amorphous Si3N4 with 4.3 NH2 and 4.3 NH per nm², bis(cyclopentadienyl)ruthenium adsorbed on a full inhibitor layer of acetic acid (bound by AcOH + NH2* → C2H3O2* + NH3; 4.3 per nm²), less one molecule per cell,, 1.16 nm² cell / transition-state theory on rev-vdW-DF2//r2SCAN+rVV10 (remark: not checked against measurements; one patch of a glass that a learned potential made; the slab has a lower form; with estimated vibrations) / Arrhenius activation energy of molecular desorption at 250 °C 0.57 eV / log10 of the rate constant for non-dissociative desorption in s⁻¹ at 150 °C 9.5 / log10 of the rate constant for non-dissociative desorption in s⁻¹ at 250 °C 10.8 / log10 of the rate constant for non-dissociative desorption in s⁻¹ at 350 °C 11.7
O + Zr system (two neutral atoms in free space), lowest state found, E(AB) − E(A) − E(B) / scalar-relativistic Hartree-Fock (remark: not checked against measurements) / interaction energy at a separation of 0.45 Å 902.1 eV / interaction energy at a separation of 0.5 Å 672.8 eV / interaction energy at a separation of 0.6 Å 387.6 eV / interaction energy at a separation of 0.7 Å 221.8 eV / interaction energy at a separation of 0.8 Å 125.2 eV / interaction energy at a separation of 0.9 Å 69.95 eV
reaction Rh(cyclo[CCH2CH2CHCHCH2CH2CH])(Cp)* → Rh(Cp)* + cyclo[CCH2CH2CHCHCH2CH2CH]* on Rh(211) / r2SCAN+rVV10//rev-vdW-DF2 (remark: the same calculation in rev-vdW-DF2 missed its lab check; the barrier may be far too high, as the path may not begin at the reactant's lowest pose; only an estimate, as no saddle converged; the slab's lower magnetic state isn't used) / activation barrier relative to the adsorbed reactant 1.35 eV
the gas-phase dissociative electron attachment e⁻ + LaCl2(SH) → LaCl2⁻ + SH / r2SCAN-D4//ωB97X-D3(BJ) (remark: not checked against measurements) / thermodynamic threshold energy at 0 K 2.70 eV
(0001)-oriented α-Al2O3 with its surface hydroxylated to 15.3 bridging OH per nm², B atom (bonded to 3 C, and to O of the surface) of intact adsorbed BMe3, 0.73 nm⁻² coverage / r2SCAN on r2SCAN+rVV10 geometries / ground-state q_Bader(B) 2.01 e / net Bader charge of the core-ionized boron atom, core-hole charge included 0.38 e / Bader electron gain ΔN of the adsorbate in response to core ionization (overestimates the transferred charge) 0.37
M-phase (P21/c) ZrO2 (-111) film with 8 layers of metal ions and vacuum on both sides, O → 2 F substitution, 4 per 44 Å² on each side / LDA on r2SCAN+rVV10 geometries (remark: not checked against measurements) / surface formation energy (mean of both faces, relative to the crystal and free HF and H2O at 0 K) -1.27 J/m² / energy with respect to the bulk monoclinic (P21/c) phase and isolated HF and H2O molecules at 0 K -219.2 meV per cation / E_sub per substitution of 2 F for one O on the pristine slab, using HF and producing H2O (negative when energetically favoured) -1.772 eV / absolute vacuum-level difference between the two surfaces 0.00 eV
gaseous Sn(acac)2, name: bis(acetylacetonato)tin / binary-encounter-Bethe (BEB) theory on Hartree-Fock orbitals with an ωB97M-V threshold (remark: not checked against measurements) / Maxwellian electron-impact ionization rate coefficient at Te = 2 eV 8.9e-16 m³/s / Maxwellian electron-impact ionization rate coefficient at Te = 3 eV 6.2e-15 m³/s / Maxwellian electron-impact ionization rate coefficient at Te = 5 eV 3.8e-14 m³/s / Maxwellian electron-impact ionization rate coefficient at Te = 10 eV 2e-13 m³/s
Pca2₁ ZrO2 with 6.25% Si on the cation sites, (111) epitaxial film, biaxial strain of 0%, alloy modelled by one Zr30Si2O64 SQS, spatially uniform switching where the spacer layers turn polar and the polar layers turn into spacers / r2SCAN (remark: the same calculation in r2SCAN+rVV10 missed its lab check; real films switch at far lower fields) / intrinsic switching field from the maximum slope of the energy path, forward 16.5 MV/cm / ideal coercive field from the steepest point of the switching energy profile, backward 15.5 MV/cm